First-principles data

DFT-PBEsol run on rock-salt hafnium nitride, uniaxial [110] strain of +1.6%, laterally clamped finished: mean nearest-neighbour distance = 2.251 Å, distance from hafnium to the closest atom in its first coordination shell = 2.251 Å, first-shell Hf bond distance (max.) = 2.269 Å
DFT-PBEsol run on cubic lithium sulfide, shear strain of +1.5% between the [110] and [001] directions finished: mean nearest-neighbour distance = 2.436 Å, distance from lithium to the closest atom in its first coordination shell = 2.436 Å, first-shell Li bond distance (max.) = 2.462 Å
DFT-PBEsol run on alpha-magnesium hydride [P4₂/mnm, No. 136], uniaxial [110] strain of +1%, laterally clamped finished: mean nearest-neighbour distance = 1.935 Å, distance from magnesium to the closest atom in its first coordination shell = 1.926 Å, first-shell Mg bond distance (max.) = 1.955 Å
DFT-PBEsol run on rock-salt SnAs [Fm-3m], +2% uniaxial strain along [001], other dimensions held finished: mean nearest-neighbour distance = 2.856 Å, distance from tin to the closest atom in its first coordination shell = 2.856 Å, first-shell Sn bond distance (max.) = 2.913 Å
DFT-PBEsol run on tetragonal nickel carbide Ni₂C [I4/mcm, No. 140], in the Ni₂B lattice finished: mean nearest-neighbour distance = 2.098 Å, average of the 10 shortest interatomic distances from the C site = 2.099 Å
DFT-PBEsol run on cubic WNi intermetallic [Pm3̄m, No. 221], in the WMo lattice finished: mean nearest-neighbour distance = 2.721 Å, average of the 8 shortest interatomic distances from the Ni site = 2.721 Å
DFT-PBEsol run on Mg2Si [Fm-3m], -2.4% biaxial strain in the (001) plane, other dimensions held finished: mean nearest-neighbour distance = 2.693 Å, distance from silicon to the closest atom in its first coordination shell = 2.693 Å, first-shell Si bond distance (max.) = 2.693 Å
DFT-PBEsol run on tetragonal yttrium arsenate (YAsO₄) [I4₁/amd, No. 141], in the YPO₄ lattice finished: mean nearest-neighbour distance = 1.769 Å, average of the 4 shortest interatomic distances from the As site = 1.684 Å
DFT (r2SCAN) run on α-germanium telluride [R3m, No. 160], uniaxial [11̄00] strain of -3%, laterally clamped finished: mean nearest-neighbour distance = 2.774 Å, distance from germanium to the closest atom in its first coordination shell = 2.774 Å, first-shell Ge bond distance (max.) = 3.270 Å
DFT-PBEsol run on rock-salt magnesium selenide, shear strain of +1.8% between the [110] and [001] directions finished: mean nearest-neighbour distance = 2.725 Å, distance from selenium to the closest atom in its first coordination shell = 2.725 Å, first-shell Se bond distance (max.) = 2.725 Å
DFT-PBEsol run on loellingite iron diarsenide, uniaxial [100] strain of +3%, laterally clamped finished: mean nearest-neighbour distance = 2.347 Å, distance from arsenic to the closest atom in its first coordination shell = 2.347 Å, first-shell As bond distance (max.) = 2.553 Å
DFT-PBEsol run on trigonal calcium zinc arsenide CaZn₂As₂ [P3̄m1, No. 164], in the CaZn₂P₂ lattice finished: mean nearest-neighbour distance = 2.518 Å, average of the 4 shortest interatomic distances from the As site = 2.459 Å
DFT-PBEsol run on wurtzite AlN [P63mc], +3% uniaxial strain along [1-100], other dimensions held finished: mean nearest-neighbour distance = 1.910 Å, distance from aluminum to the closest atom in its first coordination shell = 1.910 Å, first-shell Al bond distance (max.) = 1.921 Å
DFT (r2SCAN) run on cubic V₃Sn intermetallic [Pm3̄n, No. 223], in the Nb₃Sn lattice finished: mean nearest-neighbour distance = 2.731 Å, average of the 14 shortest interatomic distances from the V site = 3.083 Å
DFT-PBEsol run on hexagonal vanadium niobium nitride VNb₂N₃ [P6̄m2, No. 187], in the TaNb₂N₃ lattice finished: mean nearest-neighbour distance = 2.201 Å, average of the 6 shortest interatomic distances from the V site = 2.153 Å
DFT-PBEsol run on half-Heusler RuTaSb, in the ZrRuSb lattice finished: mean nearest-neighbour distance = 2.715 Å, average of the 4 shortest interatomic distances from the Ta site = 2.715 Å
DFT-PBEsol run on trigonal GaSrGeH [P3m1, No. 156], +3% equibiaxial strain in (0001), other strain components zero finished: mean nearest-neighbour distance = 2.147 Å, distance from gallium to the closest atom in its first coordination shell = 1.746 Å, first-shell Ga bond distance (max.) = 1.746 Å
DFT-PBEsol run on body-centered cubic sodium, (110)-plane biaxial strain: +0.5% (remark: doubtful) finished: mean nearest-neighbour distance = 3.604 Å, distance from sodium to the closest atom in its first coordination shell = 3.604 Å, first-shell Na bond distance (max.) = 3.631 Å
DFT-PBEsol run on wurtzite ZnO [P63mc], +3.6% biaxial strain in the (0001) plane, other dimensions held finished: mean nearest-neighbour distance = 2.017 Å, distance from zinc to the closest atom in its first coordination shell = 2.017 Å, first-shell Zn bond distance (max.) = 2.021 Å
DFT-PBEsol run on rhombohedral zirconium hafnium nitride ZrHfN₂ [R3̄m, No. 166], in the ZrTiN₂ lattice finished: mean nearest-neighbour distance = 2.183 Å, average of the 6 shortest interatomic distances from the Hf site = 2.170 Å
DFT-PBEsol run on tetragonal SrAl₄ intermetallic [I4/mmm, No. 139], in the SrGa₄ lattice finished: mean nearest-neighbour distance = 2.708 Å, mean distance between the Al site and its first-shell neighbors = 2.600 Å
DFT-PBEsol run on trigonal barium gallium hydride BaGa₂H₂ [P3̄m1, No. 164] (remark: doubtful) finished: mean nearest-neighbour distance = 1.880 Å
DFT-PBEsol run on tetragonal Ta₂RhAl₅ intermetallic [P4/mmm, No. 123], in the W₂RhAl₅ lattice finished: mean nearest-neighbour distance = 2.690 Å, average of the 12 shortest interatomic distances from the Ta site = 2.755 Å
DFT-PBEsol run on Ta2B [P-3m1], on the lattice of Ta2C finished: mean nearest-neighbour distance = 2.210 Å, average of the 6 shortest interatomic distances from the B site = 2.210 Å